Computed values

Formula	Case	Method	Remark	Result
clean amorphous InGaZnO4	surface Zn atom (bonded to 3 O, and to Cl of the adsorbate; 1.2 Å below the adsorbate-free surface's top heavy atom) beside intact adsorbed SiCl4, surface coverage 0.86 nm⁻²	r2SCAN ΔSCF on r2SCAN+rVV10 geometries	its lab check passed, but had no case like this; one small patch, and a learned potential made the glass; at best metastable, as a reacted form is lower	XPS chemical shift of Zn 2p3/2 from the substrate component 1.14 eV; initial-state Zn 2p3/2 chemical shift referenced to the substrate signal 1.00 eV; final-state contribution to the Zn 2p3/2 core-level shift relative to the substrate peak 0.14 eV
hydroxylated wurtzite ZnO(0001), with 5.6 bridging OH per nm²	surface Zn atom (bonded to 3 O, and to N of the adsorbate; 1.2 Å below the adsorbate-free surface's top heavy atom) beside the adsorbed product of the step O-H* + Sn(NMe2)4 → O-Sn(NMe2)3* + HNMe2, coverage 0.92 per nm²	HSE06 ΔSCF on r2SCAN+rVV10 geometries	its lab check passed, but had no case like this; the slab has an unscreened polarization field; the slab's own field lowers the top's lines by roughly 0.2 eV against the substrate's; the product may have lower forms	XPS chemical shift of Zn 2p3/2 from the substrate component 0.23 eV